triclinic ordered GaAs<sub>0.375</sub>Sb<sub>0.625</sub> (P1), tin at the antimony position (Sn<sub>Sb</sub>) (site 5 of 5), 1 in 10 by PBEsol => density of states within about 0.4 eV of the Fermi level 0.129 states/eV per atom